First-principles data

We ran SOGGA on Si5Ge6C in P3m1, no. 156 (-1.5% uniaxial strain along [0001]) and found that its computed bandgap is 0.0 eV.

We ran PBEsol on Sc5Sb in Cmmm, no. 65 (at 0.5 GPa) and found that its computed bandgap is 0.0 eV.

When ZnS (zinc(II) sulfide) in P6_3/mmc, no. 194 is calculated with sX-LDA, the computed bandgap is 2.1 eV. Experiment gives ZnS (phase not stated) a band gap of 3.68 eV (300 K, direct).

We ran SCAN+rVV10 on PbCdSn2S4 in I4/mmm and found that its computed bandgap is 0.0 eV.

When MgZn4O5 in Immm, no. 71 (-1% biaxial strain in the (001) plane) is calculated with HSE06, the computed bandgap is 3.1 eV. In experiments on Zn0.8Mg0.2O (alloy, wurtzite, P63mc), the optical gap is 3.75 eV (film, 300 K, nominal composition, Mg fraction 0.1725 by EDX, Tauc plot of absorption).

When Si3As4 in P-43m, no. 215 (-4.5% uniaxial strain along [111], other dimensions held) is calculated with WC, the computed bandgap is 0.2 eV.

When ThZrTiO6 in Cm, no. 8 (+1.6% uniaxial strain along [100], other dimensions held) is calculated with HSE06, the computed bandgap is 5.0 eV.

We ran HSE06 on Zn2SnGeAs4 in C2, no. 5 and found that its computed bandgap is 0.9 eV.